{"formula": "BaZn3", "sg": "Cmcm, no. 63", "xc": "DFT (r2SCAN)", "elastic constant (C11) [GPa]": 87.0, "elastic constant (C12) [GPa]": 26.4, "elastic constant (C13) [GPa]": 26.8, "elastic constant (C22) [GPa]": 73.8, "elastic constant (C23) [GPa]": 18.9, "elastic constant (C33) [GPa]": 84.0}
{"formula": "Ti2CoGe2", "sg": "C2/m, no. 12", "xc": "DFT (r2SCAN)", "elastic constant (C11) [GPa]": 264, "elastic constant (C12) [GPa]": 124, "elastic constant (C13) [GPa]": 94.2, "elastic constant (C22) [GPa]": 227, "elastic constant (C23) [GPa]": 125, "elastic constant (C33) [GPa]": 238}
{"formula": "K3RuO3", "sg": "Cmcm, no. 63", "xc": "DFT (r2SCAN)", "elastic constant (C44) [GPa]": 14.8, "elastic constant (C55) [GPa]": 15.5, "elastic constant (C66) [GPa]": 11.9}
{"formula": "ScCoNi2C", "sg": "P4/mmm, no. 123", "xc": "DFT (r2SCAN)", "elastic constant (C11) [GPa]": 351, "elastic constant (C12) [GPa]": 113, "elastic constant (C13) [GPa]": 106, "elastic constant (C33) [GPa]": 383, "elastic constant (C44) [GPa]": 59.7, "elastic constant (C66) [GPa]": 31.8}
{"formula": "Ti2CO", "sg": "R3m", "xc": "DFT (r2SCAN)", "elastic constant (C11) [GPa]": 475, "elastic constant (C12) [GPa]": 116, "elastic constant (C13) [GPa]": 105, "elastic constant (C33) [GPa]": 539, "elastic constant (C44) [GPa]": 105, "elastic constant (C14) [GPa]": -12.3}
{"formula": "Cd2OSe", "sg": "Cmc21, no. 36", "xc": "DFT (r2SCAN)", "elastic constant (C11) [GPa]": 119, "elastic constant (C12) [GPa]": 50.6, "elastic constant (C13) [GPa]": 55.8, "elastic constant (C22) [GPa]": 100, "elastic constant (C23) [GPa]": 67.0, "elastic constant (C33) [GPa]": 82.3}
{"formula": "Ba4Rh2CuZn", "sg": "P-6m2", "xc": "r2SCAN+rVV10", "elastic constant (C11) [GPa]": 53.0, "elastic constant (C12) [GPa]": 29.4, "elastic constant (C13) [GPa]": 6.7, "elastic constant (C33) [GPa]": 27.0, "elastic constant (C44) [GPa]": 0.9}
{"formula": "Ca2Fe3B5", "sg": "C2", "xc": "DFT (r2SCAN)", "elastic constant (C46) [GPa]": 5.2}
{"formula": "IrPtBi4", "sg": "P2/m", "xc": "r2SCAN+rVV10", "elastic constant (C44) [GPa]": 14.8, "elastic constant (C55) [GPa]": 29.4, "elastic constant (C66) [GPa]": 28.4, "elastic constant (C15) [GPa]": 0.0, "elastic constant (C25) [GPa]": 12.1, "elastic constant (C35) [GPa]": -11.5}
{"formula": "CaCoIn4", "sg": "Pmma, no. 51", "xc": "DFT (r2SCAN)", "elastic constant (C11) [GPa]": 113, "elastic constant (C12) [GPa]": 37.6, "elastic constant (C13) [GPa]": 32.9, "elastic constant (C22) [GPa]": 89.6, "elastic constant (C23) [GPa]": 38.2, "elastic constant (C33) [GPa]": 95.4}
{"formula": "WIr2", "sg": "Pnma, no. 62", "xc": "DFT (r2SCAN)", "elastic constant (C44) [GPa]": 204, "elastic constant (C55) [GPa]": 202, "elastic constant (C66) [GPa]": 214}
{"formula": "Ge3As2P", "sg": "C2/m, no. 12", "xc": "r2SCAN+rVV10", "elastic constant (C11) [GPa]": 44.2, "elastic constant (C12) [GPa]": 31.4, "elastic constant (C13) [GPa]": 15.9, "elastic constant (C22) [GPa]": 144, "elastic constant (C23) [GPa]": 12.0, "elastic constant (C33) [GPa]": 101}
{"formula": "Ti4NbCo3", "sg": "Pmmm", "xc": "DFT (r2SCAN)", "elastic constant (C11) [GPa]": 253, "elastic constant (C12) [GPa]": 101, "elastic constant (C13) [GPa]": 90.9, "elastic constant (C22) [GPa]": 219, "elastic constant (C23) [GPa]": 97.4, "elastic constant (C33) [GPa]": 229}
{"formula": "NaFe3(SO4)2(OH)6", "sg": "C2, no. 5", "xc": "r2SCAN+U", "elastic constant (C11) [GPa]": 79.7, "elastic constant (C12) [GPa]": 33.0, "elastic constant (C13) [GPa]": 33.2, "elastic constant (C22) [GPa]": 146, "elastic constant (C23) [GPa]": 42.5, "elastic constant (C33) [GPa]": 134}
{"formula": "ScNbGe", "sg": "I4/mmm, no. 139", "xc": "DFT (r2SCAN)", "elastic constant (C11) [GPa]": 148, "elastic constant (C12) [GPa]": 142, "elastic constant (C13) [GPa]": 63.0, "elastic constant (C33) [GPa]": 235, "elastic constant (C44) [GPa]": 68.3, "elastic constant (C66) [GPa]": 101}
{"formula": "CaScSe2", "sg": "P4/nmm, no. 129", "xc": "DFT (r2SCAN)", "elastic constant (C11) [GPa]": 122, "elastic constant (C12) [GPa]": 60.2, "elastic constant (C13) [GPa]": 20.1, "elastic constant (C33) [GPa]": 146, "elastic constant (C44) [GPa]": 30.9, "elastic constant (C66) [GPa]": 68.7}